Q: What does GGA-PBEsol give for a (11-20)-oriented surface of gallium aluminum oxide (GaAlO3) [R3c, No. 161] (9.8 Å thick film)?
A: The mean distance to the nearest neighbour is 1.858 Å, the distance between the film's outermost nuclei is 9.342 Å and the shortest distance between two atoms is 1.759 Å.

Task: estimate the r²SCAN result for a thin (010)-oriented layer of zirconium oxide (ZrO2) (thickness t ≈ 10 Å).
Answer: electron affinity 3.58 eV

Q: What does GLLB-SC give for MgZnSe2 [R3m]?
A: The calculated band gap is 2.97 eV.

Q: What does HSE give for ordered NaBr0.25Cl0.75 [Pm-3m, No. 221]?
A: The calculated band gap is 6.21 eV.

Task: estimate the HSE06@PBE result for a (010)-oriented surface of ordered In0.5Ga0.5N [Pmc21, No. 26] (11.8 Å thick film).
Answer: electron affinity 4.56 eV

Q: What does GGA-PBE give for BaSc4Si3 [P4/mmm]?
A: The density of states within about 0.4 eV of the Fermi level is 0.764 states/eV per atom.

Task: estimate the GGA-PBE result for Ge2BiSbSe5 [Cm, No. 8].
Answer: formation energy -0.25 eV/atom

Task: estimate the GGA-PBE result for a (001)-oriented surface of α-PbO2-type SnO2 [Pbcn, No. 60] (10.6 Å thick film).
Answer: surface energy 1.36 J/m2

Task: estimate the GGA-PBEsol result for a nanosheet of tantalum molybdenum sulfide (TaMo3S8).
Answer: mean distance to the nearest neighbour 2.401 Å, height between the outermost atoms 3.096 Å, lattice constant a 6.396 Å, mean distance from Mo to its 6 nearest neighbours 2.399 Å and mean distance from Ta to its 6 nearest neighbours 2.428 Å

Task: estimate the GGA-PBEsol result for tin molybdenum oxide (Sn3MoO8) [Immm, No. 71].
Answer: density of states within about 0.4 eV of the Fermi level 0.335 states/eV per atom

Q: What does LAK give for neutral interstitial lithium in yttrium scandium nitride (YSc5N6) [P-3m1, No. 164] (36-atom simulation cell, with respect to the elemental phases) (remark: doubtful: it includes the strain energy of another functional's geometry)?
A: The formation energy is 2.69 eV.

Q: What does GGA-PBEsol give for a (100)-oriented surface of Ga3PAs2 [Imm2, No. 44] (3.9 Å thick film)?
A: The ionization energy is 5.33 eV.

Q: What does GGA-PBEsol give for the (100) surface of MnVO4 [Cmmm] (12.6 Å film)?
A: The net magnetic moment is 0.54 μB/atom.

Task: estimate the GGA-PBE result for barium manganese tin oxide (Ba2MnSnO6) [P-3m1, No. 164].
Answer: formation energy -2.11 eV/atom

Task: estimate the GGA-PBE result for the neutral nitrogen vacancy (next to 3 Al and 1 In) in ordered In0.5Al0.5N [R3m, No. 160] (28 atoms/cell) (remark: doubtful).
Answer: net spin moment of the cell 0.397 μB and largest spin moment on one atom 0.012 μB

Q: What does HSE06@PBE give for a (11-20)-oriented surface of strontium lead fluoride (SrPbF4) [R-3m, No. 166] (4.2 Å thick film)?
A: The calculated smallest direct gap is 6.673 eV.

Q: What does SCAN give for scandium at the zirconium position in zirconium tantalum carbide (ZrTa2C3) [P-3m1, No. 164] (substitution level 1/4)?
A: The density of states within about 0.4 eV of the Fermi level is 0.253 states/eV per atom.

Task: estimate the PET-OMat-S (machine-learned potential) result for a (10-10)-oriented surface of potassium phosphide (K3P) [P63/mmc, No. 194] (9.9 Å thick film).
Answer: surface energy 0.33 J/m2

Q: What does r²SCAN give for the neutral tantalum vacancy (8-fold site) in hexagonal Ta5Si3 [P63/mcm, No. 193] (32 atoms/cell)?
A: The density of states within about 0.4 eV of the Fermi level is 0.608 states/eV per atom.

Q: What does r²SCAN give for intermetallic Sc4Al3Ru [Im-3m, No. 229]?
A: The bulk modulus is 100 GPa.

Q: What does rev-vdW-DF2 give for a nanosheet of FePS3 [C2/m, No. 12] (2-layer slab)?
A: The mean distance to the nearest neighbour is 2.130 Å, the height between the outermost atoms is 9.432 Å and the mean spacing of the layers is 6.301 Å.

Q: What does GGA-PBEsol give for the (010) surface of CoTe2 [Pnnm] (18.6 Å film)?
A: The density of states within about 0.2 eV of the Fermi level is 0.573 states/eV per atom.

Q: What does GGA-PBE give for ordered Cs0.5Rb0.5TlBi2O4 [C2, No. 5]?
A: The formation energy is -1.08 eV/atom.

Task: estimate the GGA-PBEsol result for Mg4SnSi3N8 [P3m1] (remark: doubtful).
Answer: mean electronic relative permittivity 5.341 and long-wavelength refractive index (mean over directions) 2.311

Task: estimate the PBE+D3(BJ) result for a nanosheet of BiSb3Se2Te4 [Cm, No. 8] (2-layer slab).
Answer: ionization energy 4.84 eV

Q: What does PBE+D3(BJ) give for bromine at the selenium position in ordered PtSSe0.5Te0.5 [Pm, No. 6] (substitution level 1/4)?
A: The lattice constant a is 4.760 Å, the lattice constant b is 3.759 Å, the lattice constant c is 6.526 Å, the mean distance from the doped site to its 3 nearest neighbours is 2.614 Å and the change in volume per atom is 1.129 %.

Q: What does r²SCAN give for a neutral Pb vacancy in PdPb2 [I4/mcm] (24-atom cell, Pb-rich)?
A: The formation energy is 0.90 eV.

Task: estimate the HSE06@PBE result for neutral antisite selenium on the sulfur sublattice (site 2 of 2) in ordered PbS0.8Se0.2 [C2/m, No. 12] (30 atoms/cell).
Answer: calculated widest gap near the Fermi level 0.541 eV and calculated gap between filled and empty levels 0.541 eV

Q: What does PET-OMAD-S+D3(BJ) (machine-learned potential) give for a nanosheet of BiSbSe2Te [C2/m, No. 12] (1-layer)?
A: The formation energy is -0.11 eV/atom.

Q: What does GGA-PBE give for Ir3RuRh6Ni2Al12 [Fmm2, No. 42]?
A: The density is 8.989 g/cm³, the mean distance to the nearest neighbour is 2.563 Å, the lattice constant a is 6.023 Å, the lattice constant b is 8.431 Å, the lattice constant c is 25.26 Å and the mean distance from Ru to its 8 nearest neighbours is 2.588 Å.

Task: estimate the GGA-PBEsol result for wolframite-type MnMoO4 (remark: not the ground state).
Answer: lattice constant a 4.674 Å, lattice constant b 5.663 Å and lattice constant c 4.929 Å

Q: What does PBE+D3 give for orthorhombic AgF2?
A: The density of states within about 0.4 eV of the Fermi level is 0.542 states/eV per atom.